Computed values

AgBi3O4Br2 in Amm2, point defect V_{O}^{0}, 30-atom cell, from the pure elements | DFT (PBEsol) | ΔEf 2.9 eV
RbNaHgF6 in P312, neutral F interstitial, 27-atom cell, from the pure elements | r2SCAN meta-GGA | ΔEf -0.2 eV
InAlB2P4 in Pmm2, point defect Al_{P}^{0} (site 2 of 3), 32-atom cell, from the pure elements | HSE06 hybrid DFT (remark: doubtful: it includes the strain energy of another functional's geometry) | ΔEf 1.3 eV
CaRh2GeP in I4mm, point defect P_{Ge}^{0}, 25-atom cell, from the pure elements | LAK (remark: doubtful: it includes the strain energy of another functional's geometry) | ΔEf -0.3 eV
RbK3Na2As2 in P3m1, point defect V_{Rb}^{0}, 32-atom cell, from the pure elements | DFT (PBEsol) | ΔEf 1.0 eV
Ni4AuGa3 in P4/mmm, point defect V_{Au}^{0}, 32-atom cell, from the pure elements | r2SCAN meta-GGA | ΔEf 1.2 eV
Ta6RhPt5 in Immm, point defect Pt_{Ta}^{0} (next to 6 Pt, 2 Rh and 4 Ta), 36-atom cell, from the pure elements | r2SCAN meta-GGA | ΔEf 0.3 eV
In7As5Sb2 in Immm, point defect As_{i}^{0}, 28-atom cell, from the pure elements | r2SCAN meta-GGA | ΔEf 0.5 eV
Pd8Zn2As in Immm, point defect V_{Zn}^{0}, 33-atom cell, from the pure elements | r2SCAN meta-GGA | ΔEf 2.6 eV
K3BP2 in C2/c, neutral Ar interstitial, 24-atom cell, from the pure elements | HSE06 hybrid DFT | ΔEf 1.2 eV
Zn6S5Se in C2, neutral S vacancy (site 3 of 3), 36-atom cell, from the pure elements | HSE06 hybrid DFT | ΔEf 3.9 eV
SrAuP in I-4m2, point defect O_{i}^{0}, 30-atom cell, from the pure elements | DFT (PBEsol) | ΔEf -2.7 eV
Sc6Sn2O in Fm-3m, point defect V_{Sn}^{0}, 36-atom cell, from the pure elements | SevenNet-l3i5 (machine-learned potential) | ΔEf 3.1 eV
Cs2Li2ThSe4 in C2/m, point defect V_{Se}^{0} (4-fold site), 27-atom cell, from the pure elements | r2SCAN meta-GGA | ΔEf 5.0 eV
Y3TaPd12 in P4/mmm, neutral Y-on-Pd antisite (site 4 of 5), 32-atom cell, from the pure elements | DFT (PBEsol) | ΔEf 1.4 eV
TaNb14Mo in P4/mmm, neutral Nb vacancy (site 5 of 5), 32-atom cell, from the pure elements | DFT (PBEsol) | ΔEf 3.0 eV
Ba2CuZn3Sn4 in P-4m2, point defect He_{i}^{0}, 30-atom cell, from the pure elements | DFT (PBEsol) | ΔEf 1.3 eV
MgCdZn2O4 in I-4, point defect V_{Zn}^{0} (site 1 of 2), 32-atom cell, from the pure elements | r2SCAN+rVV10 (remark: doubtful: it includes the strain energy of another functional's geometry) | ΔEf 6.2 eV
Li2BaNb2O7 in I4/mmm, point defect Nb_{i}^{0}, 24-atom cell, from the pure elements | SevenNet-0+D3(BJ) (machine-learned potential) (remark: doubtful: a label or description may not fit the structure that was computed) | ΔEf 0.3 eV
SrMgZn2Ge2 in P-3m1, neutral Mg-on-Ge antisite, 24-atom cell, from the pure elements | DFT (PBEsol) | ΔEf 1.4 eV
ZrRh8Sb2 in Immm, point defect Zr_{i}^{0}, 33-atom cell, from the pure elements | r2SCAN meta-GGA | ΔEf -2.9 eV
Hf4ZrS10 in P-3m1, neutral Zr interstitial, 60-atom cell, from the pure elements | rVV10 | ΔEf -1.3 eV
HfWSi in Pnma, point defect V_{W}^{0}, 24-atom cell, from the pure elements | HSE06 hybrid DFT (remark: doubtful: it includes the strain energy of another functional's geometry) | ΔEf 2.4 eV
ordered Pt2Ge0.5Si0.5 in P4/mmm, point defect V_{Si}^{0}, 24-atom cell, from the pure elements | r2SCAN+SOC | ΔEf 3.0 eV
CaPt4Si2 in P4_2/mnm, point defect V_{Pt}^{0}, 28-atom cell, from the pure elements | HSE06 hybrid DFT (remark: doubtful: it includes the strain energy of another functional's geometry) | ΔEf 1.9 eV
GeSi2 in P-4m2, point defect Ge_{Si}^{0} (site 4 of 5), 48-atom cell, Si-rich | PET-MAD-S 1.6 (machine-learned potential) | ΔEf 0.0 eV
Y3Sc2InN6 in P-3m1, point defect Sc_{Y}^{0} (site 1 of 2), 36-atom cell, from the pure elements | SevenNet-0 (machine-learned potential) | ΔEf -0.4 eV
Hf2Zr3C2N3 in Cm, point defect V_{Zr}^{0} (next to 3 C and 3 N), 30-atom cell, from the pure elements | r2SCAN meta-GGA | ΔEf 5.4 eV
V2Pd in Fd-3m, point defect v_{V}^{0}, 24-atom cell, Pd-rich | vdW-DF3-opt1 (remark: doubtful: it includes the strain energy of another functional's geometry) | ΔEf 0.8 eV
ordered Sn0.3125Ge0.375Si0.3125 in P3m1, point defect V_{Sn}^{0} (next to 3 Ge and 1 Si), 64-atom cell, from the pure elements | BEEF-vdW (remark: doubtful: it includes the strain energy of another functional's geometry) | ΔEf 1.4 eV
Ga2Se2Te in Cc, point defect V_{Te}^{0}, 40-atom cell, from the pure elements | HSE06 hybrid DFT (remark: doubtful: it includes the strain energy of another functional's geometry) | ΔEf 2.4 eV
Ga6N5Sb in Pm, point defect Cu_{i}^{0}, 24-atom cell, from the pure elements | PET-MAD-S 1.6 (machine-learned potential) | ΔEf 2.8 eV